Calculated properties

## non-crystalline SiO2 carrying 4.1 fluorine atoms per nm² of surface, C atom (in CH3AlCl; bonded to 3 H and Al) of reacted AlMe2Cl (split into CH3AlCl (on O) and CH3 (on Si)), surface coverage 0.69 nm⁻²
PBEsol ΔSCF on r2SCAN+rVV10 geometries results
remark: its lab check passed, but had no case like this; one small patch, and a learned potential made the glass; the surface is metastable, as it has a lower form; other products may be lower
C 1s BE (vs. E_vac of the adsorbate-free surface, one-point calibration to experiment): 289.45 eV